First-principles data

formula, space group, theory, result, measured
AlIn₂GaO₆ (aluminum indium gallium oxide), R3, MACE-MPA-0 (machine-learned potential), G_VRH 79.50 GPa; VRH Young's modulus 207.9 GPa; C11 314.4 GPa; C12 152.3 GPa; C13 109.7 GPa; C33 262.9 GPa, -
Rh4PbAs, R-3m, PET-OMat-S (machine-learned potential), G_VRH 26.86 GPa; VRH Young's modulus 76.06 GPa; C11 172.9 GPa; C12 140.2 GPa; C13 137.3 GPa; C33 178.9 GPa, -
B1 BaO, -, PBE, G_VRH 35.39 GPa; VRH Young's modulus 90.77 GPa; C11 116.4 GPa; C12 46.05 GPa; C44 35.54 GPa, "shear modulus 36.7 GPa (rock salt, 280 K, adiabatic, Hill average of single-crystal constants, ultrasonic pulse), C11 126.14 GPa (rock salt, 298 K), C12 48.1 GPa (single crystal, 293 K, ultrasonic), C44 34 GPa (NaCl structure)"
HfNbCl₆ (hafnium niobium chloride), Fm-3m, SevenNet-0 (machine-learned potential), G_VRH 15.81 GPa; VRH Young's modulus 41.39 GPa; C11 93.05 GPa; C12 7.62 GPa; C44 6.91 GPa; Poisson's ratio from the Hill-averaged bulk and shear moduli 0.309, -
CuSnP₂ (copper tin phosphide), I-42d, MACE-MPA-0 (machine-learned potential), G_VRH 23.03 GPa; VRH Young's modulus 61.49 GPa; C11 80.06 GPa; C12 52.64 GPa; C13 51.58 GPa; C33 88.98 GPa, -
Al₄Se₃S, P3m1, r2SCAN+D3(BJ), G_VRH 19.16 GPa; VRH Young's modulus 47.80 GPa; C11 104.6 GPa; C12 28.88 GPa; C13 9.03 GPa, -
AlB2-type YB₂, -, PET-OMat-S (machine-learned potential), G_VRH 147.3 GPa; VRH Young's modulus 332.8 GPa; C11 333.2 GPa; C12 36.01 GPa; C13 73.59 GPa; C33 315.4 GPa, -
WHfIr₂O₈ (tungsten hafnium iridium oxide), Pmmm, MACE-MPA-0 (machine-learned potential), G_VRH 78.90 GPa; VRH Young's modulus 211.6 GPa, -
ZrPbO₂Se, P4/mmm, MACE-MPA-0 (machine-learned potential), G_VRH 45.28 GPa; VRH Young's modulus 118.2 GPa; C11 244.1 GPa; C12 93.84 GPa; C13 35.19 GPa; C33 143.8 GPa, -
ScTaInC (scandium tantalum indium carbide), P-6m2, PET-OMat-S (machine-learned potential), G_VRH 72.86 GPa; VRH Young's modulus 180.8 GPa; C11 233.2 GPa; C12 76.28 GPa; C13 54.13 GPa; C33 215.5 GPa, -
KMgBi, P4/nmm, PBEsol, G_VRH 13.59 GPa; VRH Young's modulus 33.79 GPa; C11 50.97 GPa; C12 6.86 GPa; C13 12.49 GPa, -
Cs₄TiSe₄ (cesium titanium selenide), P-43m, PBEsol, G_VRH 6.53 GPa; VRH Young's modulus 16.86 GPa; C11 25.31 GPa; C12 7.49 GPa; C44 5.29 GPa, -
In₂As₂AlP₅, R3m, GFN1-xTB (tight binding), G_VRH 17.24 GPa; VRH Young's modulus 46.25 GPa; C11 107.8 GPa; C12 84.19 GPa; C13 11.28 GPa; C33 61.26 GPa, -
SnZnCdGeO₆, R3, SevenNet-l3i5 (machine-learned potential), G_VRH 40.15 GPa; VRH Young's modulus 110.2 GPa; C11 267.7 GPa; C12 138.4 GPa; C13 83.46 GPa; C33 186.1 GPa, -
TaVCN, Pmm2, MACE-MPA-0 (machine-learned potential), G_VRH 95.79 GPa; VRH Young's modulus 260.6 GPa; Poisson's ratio from the Hill-averaged bulk and shear moduli 0.360; longitudinal wave speed c_L in a polycrystal 6.441 km/s; transverse elastic wave velocity in the polycrystal 3.011 km/s; θ_D from the mean sound velocity 466.4 K, -
Hg6S2Se3Te, P3m1, MACE-MPA-0 (machine-learned potential), G_VRH 13.18 GPa; VRH Young's modulus 35.64 GPa; C11 57.94 GPa; C12 33.63 GPa; C13 27.28 GPa; C33 70.12 GPa, -